| compound | space group | functional | remark | magnetic moment per atom [μ_B/atom] |
|---|---|---|---|---|
| Tc2AlSi2 | I4/mmm | PBEsol | - | 0.00 |
| ZnIn2Te4 | No. 111 | r²SCAN+rVV10 | - | 0.00 |
| KMgSb | No. 129 | r2SCAN | - | 0.00 |
| Fr2SiCl6 | Fm-3m | r²SCAN+rVV10 | - | 0.00 |
| NdAu2Si2 | No. 139 | r2SCAN | 4f moments left out | 0.00 |
| Ti2CN | C2/m | r2SCAN | - | 0.00 |
| NaBCl4 | No. 88 | r²SCAN+rVV10 | - | 0.00 |
| CsCl-type TiTc | - | PBEsol | - | 0.00 |
| NiCoMn2O6 | No. 146 | r²SCAN+U | - | 0.10 |
| KPt5(CN)11 | P1 | r2SCAN | - | 0.00 |
| CsRbHfO3 | Cmcm | r²SCAN+rVV10 | - | 0.00 |
| Bi2SnS4 | No. 166 | r2SCAN | - | 0.00 |
| ThZnC | Cmcm | r2SCAN | - | 0.00 |
| LiNiN | No. 187 | PBEsol | - | 0.00 |
| HP-Bi2O3 | - | r²SCAN+rVV10 | - | 0.00 |
| Ti5Sn3S | No. 193 | r2SCAN | - | 0.00 |
| Ti2W4Tc | No. 139 | PBEsol | - | 0.00 |
| WO2I2 | No. 44 | HSE06+D3 | - | 0.00 |
| SrRhGe3 | No. 107 | r2SCAN | - | 0.00 |
| TaTc2P | No. 225 | PBE | - | 0.00 |
| sodalite-type Li4Al3Si3O12Cl | - | r2SCAN | - | 0.00 |
| rock-salt ScS | Fm-3m | r2SCAN | - | 0.00 |
| YAg2 | No. 139 | r2SCAN | - | 0.00 |
| TaNb2O3 | No. 189 | r2SCAN | - | 0.00 |
| CaPdSn2 | No. 63 | r2SCAN | - | 0.00 |
| K2Ge2Si2O7 | P-3m1 | r2SCAN | - | 0.00 |
| MgInGaS4 | No. 160 | r²SCAN+rVV10 | - | 0.00 |
| NaLuMg(CN2)F4 | Pnma | r2SCAN | - | 0.00 |
| Li2PdCu | No. 187 | r2SCAN | - | 0.00 |
| NaMgH3 | R-3c | r2SCAN | - | 0.00 |
| KClF2 | No. 123 | HSE06 | - | 0.00 |
| Na2SnOTe | No. 71 | optB86b-vdW | - | 0.00 |